First-principles data

La3Se4 in I-43d by WC => density of states N(E) averaged over approximately EF ± 0.4 eV 0.753 states/eV per atom
Heusler ScPd2Al by mBEEF => density of states N(E) averaged over approximately EF ± 0.4 eV 0.467 states/eV per atom
Sc2Ru3Sn in P-3m1, substitutional silver on the ruthenium site (next to 6 Sc and 2 Sn), sublattice concentration 1/18 by DFT-r2SCAN => density of states N(E) averaged over approximately EF ± 0.4 eV 0.608 states/eV per atom
Y8CuSe7 in I4/mmm, Te substituting for Se (site 2 of 2), 1 in 14 by DFT (LDA) => density of states N(E) averaged over approximately EF ± 0.4 eV 0.494 states/eV per atom
Hf5Si4 in P41212, substitutional titanium on the hafnium site (6-fold site), sublattice concentration 1/20 by r2SCAN+SOC => density of states N(E) averaged over approximately EF ± 0.4 eV 0.489 states/eV per atom
Nb3W5 in Im-3m by DFT-r2SCAN => density of states N(E) averaged over approximately EF ± 0.4 eV 0.509 states/eV per atom
CoPtPdNi in I-4m2, neutral carbon in an interstitial position, supercell of 32 atoms by DFT-PBEsol => density of states N(E) averaged over approximately EF ± 0.4 eV 1.254 states/eV per atom, spin polarization ratio near the Fermi energy -47.47 %, maximum spin magnetic moment on a single atom 1.958 μB
Sc3NiZn2 in C2/m by r2SCAN+rVV10 => density of states N(E) averaged over approximately EF ± 0.4 eV 0.659 states/eV per atom